Computed values

compound & space group & system & method & result \\
\hline
MnCoB$_2$ & #26 & j: 1.0, double counting: fixed, bands: r2scan, kelvin: 600 & r2SCAN+DMFT at 600 K with J = 1 eV and a fixed double counting, paramagnetic & paramagnet's gap by DMFT 0.0 eV; paramagnet's largest lasting local moment along one axis by DMFT 1.55 μB; largest instantaneous local moment along one axis by DMFT 2.45 μB \\
Fr$_5$BiH$_2$ & #140 & - & HSE06 & calculated band gap 0.66 eV \\